{"formula": "Al3 La1 O6(001) surface", "sg": "C2/c", "case": "film thickness 5.4 Å", "xc": "HISS", "E_vac − E_VBM [eV]": 6.90}